Task: estimate the PBEsol result for MgNi₄O₈ [R3̄m, No. 166].
Answer: highest spin magnetic moment among all atomic sites 1.462 μB

Task: estimate the HSE06 result for the (101̄0) facet of Cu₂FeAlO₄ [P3̄m1, No. 164] (4.9-Å-thick slab).
Answer: highest spin magnetic moment among all atomic sites 4.018 μB

Q: What does rVV10 give for VP₂S₆ [R3, No. 146]?
A: The highest spin magnetic moment among all atomic sites is 1.167 μB.

Task: estimate the HISS result for the (10-10) surface of MnHfF6 [R-3] (8.3 Å film).
Answer: highest spin magnetic moment among all atomic sites 4.469 μB

Q: What does LDA (VWN) give for a (0001) film of Gd2O3 (about 12 Å thick, with Se for the outermost O)?
A: The highest spin magnetic moment among all atomic sites is 6.875 μB.

Task: estimate the mBEEF result for neodymium oxybromide (NdOBr) [P4/nmm, No. 129].
Answer: highest spin magnetic moment among all atomic sites 2.840 μB

Q: What does HISS give for a 2D sheet of copper(II) sulfate (CuSO₄) [P2₁/m, No. 11] (2L) (remark: not the ground state)?
A: The highest spin magnetic moment among all atomic sites is 0.790 μB.

Q: What does PBEsol give for CdCoC2O6 [R-3]?
A: The highest spin magnetic moment among all atomic sites is 2.557 μB.

Task: estimate the HSE06 result for the (010) facet of Li₃SbNi₂O₆ [C2/m, No. 12] (8.9-Å-thick slab).
Answer: highest spin magnetic moment among all atomic sites 1.722 μB

Q: What does HSE12 give for Tl₂MnSnCl₆ [R3̄, No. 148] (remark: not the ground state)?
A: The highest spin magnetic moment among all atomic sites is 4.620 μB.

Q: What does SOGGA11 give for CuB2SnO6 [P-1]?
A: The highest spin magnetic moment among all atomic sites is 0.677 μB.

Task: estimate the optPBE-vdW result for the (112̄0) facet of potassium hexafluoroosmate(V) (KOsF₆) [R3̄, No. 148] (11.3-Å-thick slab).
Answer: highest spin magnetic moment among all atomic sites 2.195 μB

Task: estimate the mBEEF result for the (010) facet of TiVO₄ [P2₁/m, No. 11] (11.0-Å-thick slab).
Answer: highest spin magnetic moment among all atomic sites 1.773 μB

Q: What does r2SCAN give for HfMoO₄ [I4₁/amd, No. 141]?
A: The highest spin magnetic moment among all atomic sites is 1.447 μB.

Q: What does HSE06 give for a sheet of ZnMoF6 [C2/m] (1 layer)?
A: The highest spin magnetic moment among all atomic sites is 1.277 μB.

Q: What does AM05 give for RuAgF₆ [R3̄, No. 148]?
A: The highest spin magnetic moment among all atomic sites is 1.901 μB.

Q: What does r2SCAN give for As substituting for Te in K2Na2SeTe [P4mm] (1 in 8) (remark: doubtful)?
A: The highest spin magnetic moment among all atomic sites is 0.554 μB.

Task: estimate the HSE06 result for a neutral V_Pb center (site 3 of 3) in Pb₄SeTe₃ [Pmmm, No. 47] (32-site supercell).
Answer: highest spin magnetic moment among all atomic sites 0.209 μB

Task: estimate the PBEsol result for RbMnO₆I [P312, No. 149].
Answer: highest spin magnetic moment among all atomic sites 2.352 μB

Task: estimate the HSE06 result for the (001) facet of chromium dibromide (CrBr₂) [P4₂/mnm, No. 136] (3.7-Å-thick slab).
Answer: highest spin magnetic moment among all atomic sites 3.723 μB

Task: estimate the HSE06 result for TiGaF₆ [R3̄, No. 148].
Answer: highest spin magnetic moment among all atomic sites 0.911 μB

Q: What does PBEsol+SOC give for the (112̄0) facet of KVSe₂ [P6₃/mmc, No. 194] (3.5-Å-thick slab)?
A: The highest spin magnetic moment among all atomic sites is 1.949 μB and the magnitude of the largest atomic orbital magnetic moment is 0.021 μB.

Q: What does PBEsol give for a Mo_Y center in Y₃ScO₆ [R3̄, No. 148] (site fraction 1/12) (remark: doubtful: two programs disagree under PBEsol)?
A: The highest spin magnetic moment among all atomic sites is 1.823 μB.

Task: estimate the HSE06 result for CsUAgSe₃ [Cmcm, No. 63].
Answer: highest spin magnetic moment among all atomic sites 1.952 μB

Task: estimate the r2SCAN-L result for Ga₂MnWO₈ [Cmmm, No. 65].
Answer: highest spin magnetic moment among all atomic sites 2.661 μB

Q: What does r2SCAN+rVV10 give for CoCuC₈N₁₂ [Cmmm, No. 65] (remark: not the ground state; doubtful)?
A: The highest spin magnetic moment among all atomic sites is 0.928 μB.

Q: What does HSE06 give for the (100) facet of CaMnOS [Cmc2₁, No. 36] (9.4-Å-thick slab) (remark: not the ground state)?
A: The highest spin magnetic moment among all atomic sites is 4.177 μB.

Task: estimate the r2SCAN+rVV10 result for the (001) facet of perovskite calcium ruthenium trioxide (5.3-Å-thick slab) (remark: doubtful: the result may have an error that comes from the set-up or the analysis).
Answer: highest spin magnetic moment among all atomic sites 1.134 μB

Task: estimate the r2SCAN result for the (100) facet of MnAuO₃ [P2₁/m, No. 11] (8.9-Å-thick slab) (remark: not the ground state).
Answer: highest spin magnetic moment among all atomic sites 3.773 μB

Q: What does r2SCAN give for CoB2SnO6 [R-3]?
A: The highest spin magnetic moment among all atomic sites is 2.683 μB.

Q: What does HSE06 give for a 2D sheet of cobalt(II) hexafluoroantimonate (CoSb₂F₁₂) [P1̄, No. 2] (2L)?
A: The highest spin magnetic moment among all atomic sites is 2.747 μB.

Task: estimate the r2SCAN result for A-site-ordered perovskite CaCu₃Mn₄O₁₂.
Answer: highest spin magnetic moment among all atomic sites 2.709 μB